Task: estimate the RPBE//rev-vdW-DF2 result for CH3-precovered (7.8 nm⁻²), Si-terminated NbSi2(10-12) with adsorbed SiH2I (surface cell area 1.53 nm²) (remark: the same calculation in rev-vdW-DF2 missed its lab check on clean surfaces; the surface itself rearranges; an adsorbed state may be short-lived; a bond is so stretched that an adsorbate may be little more than its pieces; may include a further rebuilding of the surface; the clean surface was searched harder than the layer).
Answer: adsorption energy relative to that on the clean surface (positive = destabilized) 1.25 eV

Task: estimate the r2SCAN molecular dynamics result for the recoil ejection of Al2Cl5 from the surface of hydroxylated α-Al2O3(0001), with 15.3 bridging OH per nm², then modified (OH replaced by Cl: 15.3 per nm²) (1.37 nm² cell, 0 K, one simulation of a 3.395 eV kick along the outward normal to the whole Al2Cl5 unit, which is anchored by 2 Al-Cl bonds and whose Al sits 1.71 Å below the top atom).
Answer: rise in potential energy 266.04 fs into the simulation 0.70 eV, rise in potential energy 317.03 fs into the simulation 0.89 eV, rise in potential energy 368.03 fs into the simulation 1.13 eV, rise in potential energy 425.03 fs into the simulation 1.39 eV, rise in potential energy 497.03 fs into the simulation 1.61 eV and rise in potential energy 617.02 fs into the simulation 1.64 eV

Task: estimate the binary-encounter-Bethe (BEB) theory on G0W0 levels//ωB97X-D3(BJ) result for gaseous Rh(NH3) (name: amminerhodium) (remark: not checked against measurements).
Answer: electron-impact TICS at 8 eV 1.34 Å², electron-impact TICS at 10 eV 3.14 Å², electron-impact TICS at 12 eV 4.67 Å², electron-impact TICS at 15 eV 6.57 Å², electron-impact TICS at 20 eV 8.99 Å² and electron-impact TICS at 30 eV 11.9 Å²

Q: What does optB88-vdW on rev-vdW-DF2 geometries give for an ordered monolayer of the thiol C7H8S (R-SH → RS* + H*, R = benzyl, H* on a surface anion) on clean rutile TiO2 (110) surface (areal density 5.23 nm⁻², 2-molecule supercell) (remark: not checked against measurements; sensitive to the slab's thickness; not every molecule is bonded to the surface; protons moved, so the layer isn't quite the equation's product)?
A: The energy change per molecule on reaction of the gas with the uncoated surface (negative if energy is released) is -1.18 eV.

Q: What does ωB97M-V/SMD//B3LYP-D4 with no outer waters give for the aqueous conversion of [Zr(C6H10NO4)(OH)(H2O)2] (capped octahedral, singlet, ligand bound by 2 alcohol O, 1 amine N and 1 carboxyl O) to [Zr(C6H11NO4)(OH)2] (octahedral, singlet, ligand bound by 1 alcohol O, 1 alcohol OH, 1 amine N and 1 carboxyl O, protonated at coordinated alcohol O) (balanced by liquid water; ligand, in any protonation state: bicinate) (remark: not checked against measurements)?
A: The standard Gibbs energy difference (products − reactants) at 25 °C is -4.4 kJ/mol.

Q: What does optB86b-vdW on r2SCAN geometries give for La_Ti in hexagonal Ti5Si3 [P6_3/mcm] (most favorable crystallographically distinct site) (remark: not checked against measurements)?
A: The La impurity formation energy, referenced to bulk La and bulk Ti is 2.20 eV.

Task: estimate the ωB97M-V/SMD//B3LYP-D4 result for cleavage of Ge–O in Ge(GeH3)2(OH)–OGeH3 by H3PO4 (aq.), native Ge oxide cluster model (3 additional explicit water molecules, 1 M etchant, associative mechanism) (remark: this method missed its lab check; the change with temperature is unreliable).
Answer: Gibbs free energy barrier at 80 °C (largest rise from the reactants or any preceding minimum) 51.5 kJ/mol, log₁₀(k_TST/s⁻¹) per bond (80 °C, [etchant] = 1 M) 5.2, Gibbs free energy barrier at 160 °C (largest rise from the reactants or any preceding minimum) 69.0 kJ/mol and log₁₀(k_TST/s⁻¹) per bond (160 °C, [etchant] = 1 M) 4.6

Task: estimate the optB86b-vdW on r2SCAN geometries result for Na migration by the vacancy mechanism in TaN [P-6m2] (on Ta's site, paired with a vacancy of Ta) (remark: not checked against measurements; a structure wasn't relaxed in its final electronic state; activation energies built on it missed their lab check).
Answer: Em in the (001) plane 3.00 eV, upper bound on the 3D migration barrier 4.43 eV and peak energy of the highest impurity–vacancy exchange step, measured from the most strongly bound impurity–vacancy pair 0.76 eV

Q: What does PBEsol give for 3-atom Ag cluster on the Rh(111) surface (lowest-energy non-flat-lying structure)?
A: The minimum Ag–Ag distance within the cluster is 2.64 angstrom, the min. distance to a surface rhodium atom is 2.70 angstrom, the net atomic charge summed over the cluster, Bader method is 0.14 e, the ms of the cluster (Hirshfeld, net) is 0.0 μB and the adhesion energy relative to the free cluster frozen in its supported geometry (positive = bound) is 4.60 eV.

Task: estimate the LAK on r2SCAN geometries result for an O atom (bonded to 2 In and 1 Zn; 3.63 Å from the defect) at interstitial H (charge +1; as a hydroxyl; nearest metals Zn at 2.4 Å, Zn at 2.5 Å, Zn at 2.5 Å, In at 2.6 Å and In at 3.0 Å) in non-crystalline In–Ga–Zn oxide with [In]:[Ga]:[Zn] = 2:1:2 (remark: such values missed their lab check; a learned potential made the glass; includes a lasting rearrangement of the glass).
Answer: nuclear quadrupole coupling constant C_Q of ¹⁷O 4.94 MHz

Task: estimate the harmonic transition-state theory on r2SCAN+rVV10//rev-vdW-DF2 result for the reaction Ir(EtCp)(chd)* → Ir(EtCp)* + chd* on Ir(211) precovered with 1.6 (EtCp) per nm² (1.82 nm² cell, chd: 1,3-cyclohexadiene) (remark: the same calculation in rev-vdW-DF2 missed its lab check on clean surfaces' barriers; an adsorbate's ring lies on the surface, and has nearly left its metal; may be too fast, as any rise to the separated fragments isn't counted).
Answer: log10 kf(200 °C) in s⁻¹ 5.0, log10 kf(300 °C) in s⁻¹ 6.6 and log10 kf(400 °C) in s⁻¹ 7.7

Q: What does B2GP-PLYP-D3(BJ)//ωB97X-D3(BJ) give for the gas-phase dissociative ionization e⁻ + NbCl5(NHMe2) → NbCl5⁺ + HNMe2 + 2 e⁻ (remark: not checked against measurements)?
A: The thermochemical threshold at 0 K is 11.43 eV.

Task: estimate the r2SCAN+rVV10 result for WF6 on GaAs(110) with full OH coverage of the top Ga atoms and full H coverage of the top As atoms (one per atom) (associative (non-dissociative) adsorption at 0.74 nm⁻²) (remark: the surface is metastable, as it has a lower form; at best metastable, as a reacted form is lower in r2SCAN+rVV10).
Answer: net Bader charge of the adsorbate -0.34 e and VL shift upon adsorption 0.57 eV

Q: What does LAK on r2SCAN geometries give for an O atom (neighbours Ga at 1.85 Å (which has 4 O), Zn at 1.94 Å (4 O), In at 2.24 Å (5 O); 2.51 Å from the defect) at an O vacancy with one H 2.8 Å away (charge -1; as H on metal; the missing O was bonded to 4 In; the metals nearest to the vacant site are In at 1.7 Å, In at 2.0 Å, In at 2.2 Å, In at 2.4 Å and Ga at 3.4 Å) in non-crystalline In–Ga–Zn oxide with [In]:[Ga]:[Zn] = 3:2:1 (remark: such values missed their lab check; a learned potential made the glass; it may ionize in a larger cell; metals trap two of the electrons, and in HSE06 such forms are almost never as stable as charge +1)?
A: The nuclear quadrupole coupling constant C_Q of ¹⁷O is 5.44 MHz and the quadrupole asymmetry parameter η is 0.58.

Q: What does transition-state theory on rev-vdW-DF2 with r2SCAN+rVV10's prefactor give for P_1 on monolayer WSe2 (remark: the same calculation in r2SCAN+rVV10 missed its lab check on barriers; the search for paths was incomplete; a saddle lies slightly off the traced path; assumes that the spin changes freely along the path)?
A: The Γ_hop per path in the easiest direction at 25 °C is 4.1e+08 s⁻¹, the Γ_hop per path in the easiest direction at 100 °C is 3.7e+09 s⁻¹, the Γ_hop per path in the easiest direction at 250 °C is 4.7e+10 s⁻¹ and the Γ_hop per path in the easiest direction at 400 °C is 1.9e+11 s⁻¹.

Task: estimate the ωB97M-V//r2SCAN+rVV10 result for the reaction Sc* + BCl3(g) → [1 B in Sc's place]* + ScCl3(g) at a top Sc atom (originally bonded to 5 O) on clean Sc2O3(111), bixbyite (D5_3) structure (1.67 nm² surface cell) (remark: not checked against measurements).
Answer: reaction energy ΔE of the surface conversion 1.39 eV

Task: estimate the PBEsol result for the band of the Hf-O stretch of OH bonded to Hf (one mode per cell) at the reacting site after the step (O)2HfCl2* + H2O → (O)2HfCl(OH)* + HCl (earlier: HfCl4 binds at O-H and loses Cl as HCl, then the grafted group loses Cl as HCl to another O-H) on amorphous SiO2 with 4.1 OH/nm² (cell area 1.5 nm²) (remark: one small patch, and a learned potential made the glass; the product may have lower forms).
Answer: average length of the stretching bonds 1.900 angstrom

Q: What does PBEsol give for a single Al atom adsorbed on the Ta(110) surface at a biaxial tensile strain of 3% (remark: the same calculation in r2SCAN+rVV10 missed its lab check on metal adatoms)?
A: The adsorption energy referenced to the isolated gas-phase atom (negative if bound) is -4.005 eV.

Task: estimate the r²SCAN result for an isolated 4.28 nm thick (010) slab of orthorhombic TiSi2 [Cmcm] (conduction along [100] at 300 K, partitioned by atomic-sphere projection weights, slab of 31 atomic layers cleaved to leave Si 1.99 Å above the underlying Ti plane on each face).
Answer: layer-resolved ballistic conductance fraction (layer 7 from the top, Ti plane) 6.3 %, layer-resolved ballistic conductance fraction (layer 8 from the top, Si plane) 0.5 %, layer-resolved ballistic conductance fraction (layer 9 from the top, Si plane) 0.5 %, layer-resolved ballistic conductance fraction (layer 10 from the top, Ti plane) 5.3 %, layer-resolved ballistic conductance fraction (layer 11 from the top, Si plane) 1.2 % and layer-resolved ballistic conductance fraction (layer 12 from the top, Ti plane) 5.7 %

Task: estimate the HSE06 ΔSCF result for an added N atom (bonded to 2 H at 1.00 to 1.01 Å and 1 Si at 1.71 Å; 0.2 Å into the amorphous SiO2 from the interface) at a Si dangling bond (backed by three Si, a centre of the Pb family) with added NH2 (charge 0; 0.1 Å into the amorphous SiO2 from the interface) in a stack of SiO2 film on the Si(001) substrate in model 3 (remark: atoms' shifts narrowly missed their lab check; one small model of the interface).
Answer: Si-VBM-referenced N 1s binding energy Eb with single-line calibration to experiment 397.27 eV

Q: What does RPBE//rev-vdW-DF2 give for the reaction NiCl* + H* → Ni* + HCl* on Ni/Si-terminated NiSi(010) (axes b < a < c) (remark: the surface itself rearranges)?
A: The E_act vs. separately adsorbed reactants is 1.37 eV.

Q: What does r2SCAN on r2SCAN+rVV10 geometries give for a surface Si atom (bonded to 3 N, and to Cl of the adsorbate; 0.4 Å below the adsorbate-free surface's top heavy atom) beside intact adsorbed SiHCl3 on beta-Si3N4 (0001) (clean surface) (adsorbate coverage of 0.67 per nm²) (remark: the surface is metastable, as it has a lower form; at best metastable, as a reacted form is lower)?
A: The Bader atomic charge q(Si) in the electronic ground state is 3.01 e and the Bader charge on Si in the core-hole state, including the charge of the hole is 2.79 e.

Task: estimate the optB88-vdW on rev-vdW-DF2 geometries result for an ordered monolayer of the carboxylic acid C12H24O3 (R-COOH → RCOO* + ½ H2, R = 11-hydroxyundecyl) on bare Ag(111) (4.63 molecules per nm², 1 per cell) (remark: this kind of calculation missed its lab check; such changes were mostly too negative; noisy by about 0.05 eV).
Answer: overlayer-induced change in work function ΔW 0.06 eV

Q: What does RPBE give for an ordered alloy with palladium at a site fraction x = 1/16 on the copper sublattice of Cu [Fm-3m] (Cu15Pd cell with Im-3m symmetry, no net charge)?
A: The average lattice parameter a referred to the host unit cell is 3.696 angstrom.

Q: What does HSE06-D3(BJ)//r2SCAN+rVV10 with a ωB97M-V cluster correction give for the etch step (*Ge)GeI3 → *GeI + GeI2(g) (GeI2 leaving; once the site has reacted with 2 HI) on Ge(100)-(2×1), with one H on each dimer atom (1.28 nm² cell) (remark: not checked against measurements; may include the relief of strain in an etched pit)?
A: The reaction energy to the adsorbed final state, before desorption is 0.25 eV.

Task: estimate the LAK on r2SCAN geometries result for a Zn atom (bonded to 4 O; 2.80 Å from the defect) at an O vacancy holding two H (charge 0; as two H on metals; the missing O was bonded to 2 In and 2 Zn; nearest metals Zn at 2.1 Å, Zn at 2.1 Å, In at 2.2 Å, In at 2.8 Å and Zn at 3.2 Å) in amorphous indium-zinc oxide (1:5 In:Zn) (remark: such values missed their lab check; a learned potential made the glass).
Answer: ⁶⁷Zn C_Q 22.6 MHz

Q: What does PBEsol on r2SCAN geometries give for Nb_Ti in tetragonal TiAl3 [I4/mmm] (remark: not checked against measurements)?
A: The Nb impurity formation energy, referenced to bulk Nb and bulk Ti is -0.09 eV.

Q: What does HSE06 give for interstitial O near the interface of amorphous ZrO2 on amorphous Al2O3 (5.3 Å into the amorphous ZrO2 from interface 1, bonded to 3 Zr at charge +2, bonded to 3 Zr at charge -2) (remark: one site in one model; its depth differs with its charge; this method missed its lab check)?
A: The effective correlation energy U_eff at charge state 0 is 2.19 eV.

Task: estimate the r2SCAN+rVV10 result for F2/fluorinated rutile-SnO2(110) (F_t 4.7 nm⁻², F_br 4.7 nm⁻²) (associative (non-dissociative) adsorption at 0.78 nm⁻²).
Answer: net Bader charge of the adsorbate -0.01 e and VL shift upon adsorption -0.04 eV

Q: What does HSE06 give for Be on Zn's site in Zn2SnO4 [P4122] (on the 4a site with 6 O neighbours at a mean 2.13 Å) (remark: the carriers may be the host's own; a charge may not be stable)?
A: The max. stable charge state q is 2 e.

Task: estimate the rev-vdW-DF2//r2SCAN+rVV10 result for the reaction B(C2H5)2* → BH(C2H5)* + C2H4(g) (β-hydride elimination; the group's β H atom goes to the B atom that bore the alkyl) at the two atoms of one dimer (Ge-B(C2H5)2 and Ge-H) on otherwise H-covered Si(001)-2×1, with its top layer of Ge (2.36 nm² supercell) (remark: not checked against measurements; no saddle was found).
Answer: barrier height ΔE‡ 1.60 eV

Q: What does r²SCAN give for the (Li_Al–Y_Al) defect complex in w-AlN (charge state -2)?
A: The QTAIM charge of a single Al atom 3.6 Å away from the defect centre is 2.39 e, the Al Bader charge averaged over 2 atoms located 4.0 Å from the center of the defect is 2.40 e and the Al Bader charge averaged over 2 atoms located 4.2 Å from the center of the defect is 2.39 e.